First-principles data

At the r2SCAN with HSE06 band edges + a polaron self-interaction correction level, potassium replacing scandium in ScAl7N8 (Cm) (atomically ordered alloy, each species in equilibrium with its pure elemental phase) (remark: not converged with the cell's size; not checked against measurements) shows a formation energy ΔEf with the Fermi level at the center of the bandgap of 8.71 eV and a q minimizing the formation energy E_f(q) at EF = Eg/2 above the VBM of -1 e.

At the r2SCAN meta-GGA level, a vacant oxygen site neighboring carbon replacing oxygen in alpha-quartz SiO2 (P3221) (spin-polarized, total moment 0 μB at charge state +2 and 1 μB at charge state +1) (remark: an unsure charge correction; such energies were too low in their lab check) shows a vertical emission energy for radiative capture of an electron by the defect in charge state +2 of 5.17 eV and an optical ionization energy (vertical) for hole detrapping from charge +2 of 1.44 eV.

According to PBEsol + non-self-consistent spin-orbit coupling on rescaled r2SCAN geometries, a free-standing 0.7 nm thick (100) film of Ru2Si (Pnma) (16 atomic layers, both faces Ru-terminated and cut 0.18 Å above the next Si layer, 300 K, current along [001]) (remark: not checked against measurements; functionals differ widely on its moments) has a ballistic conductance per unit width for a Fermi level shift of -0.2 eV of 3.46 G₀/nm, a ballistic conductance per unit width for a Fermi level shift of -0.1 eV of 2.54 G₀/nm, a ballistic conductance per unit width for a Fermi level shift of +0.1 eV of 3.35 G₀/nm and a ballistic conductance per unit width for a Fermi level shift of +0.2 eV of 2.60 G₀/nm.

At the r2SCAN+rVV10 level, the reaction Ca-O + HF → Ca-F + H-O of one molecule with one Ca-O bond in amorphous CaMgSi2O6 (at one 2.31 Å bond picked for a low transition state, with the attacked Ca bonded to 6 O, and the leaving O to 1 Si and 2 Ca at angles of 108° and 132° to the bond, in the product) (remark: a learned potential made the glass; other bonds change too; the molecule falls apart with no barrier; the attacked bond doesn't fully break) shows a net charge on the attacked Ca by Bader partitioning of 1.67 e, a Bader charge on the leaving O atom of -1.52 e, a Bader charge of the molecule-derived F of -0.87 e and a partial charge (Bader) on the transferred H of 0.67 e.

At the optB86b-vdW on r2SCAN geometries level, vacancy-mediated migration of titanium in OsAl (Pm-3m) (occupying the Al lattice site, associated with a missing Al atom) (remark: not checked against measurements; in the lowest pair an atom of Os has filled the Al vacancy and left its own site empty) shows an Eb(solute–vacancy), with Eb > 0 for attraction of -0.02 eV.

At the r2SCAN+rVV10 level, pristine rutile GeO2(110) after adsorption of 1.9 HF/nm² (1.07 nm² slab cell) (remark: sensitive to the slab's thickness) shows a broken back-bond count per simulation cell of 0.

According to r2SCAN+rVV10, the ligand transfer F* + Hhfac → hfac* + HF, which hands hfac to a top Ca atom (originally bonded to 7 F) on CaF2 surface with (111) orientation (1.52 nm² slab cell) (remark: not checked against measurements) has an adsorption energy of the unreacted molecule (negative = exothermic) of -0.98 eV and a reaction energy at infinite separation of both reactants and products of 0.07 eV.

According to DD-r2SCAN, a hydrogen interstitial neighboring sulfur replacing oxygen in β-Ga2O3 (C2/m) (3-coordinate O site, mean O–Ga bond length 1.91 Å, spin-only moments 0 μB (charge +3) and 1 μB (charge +2)) (remark: a lower electronic state was found; one charge is never the lowest (negative U); the pair isn't bound at some charges; one vibration describes it poorly; from an extrapolated curve; such barriers missed their lab check, and real ones can be far lower) has an Eb,n (classical, CC diagram, q = +3 before capture) of 0.02 eV and a Marcus barrier height for electron trapping at the defect with charge +3 of 0.00 eV.